Computed values

r2SCAN run on amorphous InGaZnO4 (cooled at 3 K/ps), H atom (neighbours Zn at 1.62 Å (which has 3 O), Zn at 1.69 Å (4 O); nearest O at 2.44 and 2.44 Å) at interstitial H (charge -1; as H on metal; nearest metals Zn at 1.6 Å, Zn at 1.7 Å, Ga at 2.7 Å, In at 2.9 Å and In at 3.3 Å) (remark: such values missed their lab check, which had only other elements; a learned potential made the glass; usually not the lowest form at this charge) finished: ²H C_Q = 0.048 MHz, quadrupolar asymmetry = 0.86